First-principles data

[LDA] CdZn2Te3 [Imm2, orthorhombic]: m_e* = 0.06 m₀
[DD-r2SCANH] Cs2SnBr2Cl4 [I4/mmm, tetragonal], Te replacing Br, on 1 of 8 sublattice sites: calculated E_LUMO − E_HOMO = 3.027 eV, total magnetization of the cell = 1 μB, maximum local spin moment = 0.642 μB
[PBEsol] EuPd3, (111)-oriented film, ~7 Å thick, outermost Eu replaced by Y: net spin moment = 0.54 Bohr magnetons per atom
[r²SCAN] Mn2Co4AlGe [R-3m, rhombohedral]: electronic DOS in a window of about ±0.4 eV centered on the Fermi energy = 0.503 states/eV per atom, spin polarization near the Fermi level = 41.35 %, maximum local spin moment = 3.072 μB
[GAM] (0001)-oriented Pt2AuAg3 surface [P-3m1, trigonal], thickness t = 7.1 Å (remark: doubtful): WF = 4.60 eV
[r²SCAN] W [Pm-3n], Li substituting for W (12-fold site), 1 in 32: electronic DOS in a window of about ±0.4 eV centered on the Fermi energy = 0.422 states/eV per atom
[HSE06] SrSnO3 [Imma, orthorhombic], Sc replacing Sn, on 1 of 6 sublattice sites: calculated largest energy gap near the Fermi level = 4.201 eV, calculated E_LUMO − E_HOMO = 0.000 eV; vs measured: undoped SrSnO3 (Pnma): band gap = 3.93 eV
[r²SCAN] Al3NP2 [Imm2, orthorhombic], Ge replacing N, on 1 of 9 sublattice sites: total magnetization of the cell = 0.926 μB, maximum local spin moment = 0.213 μB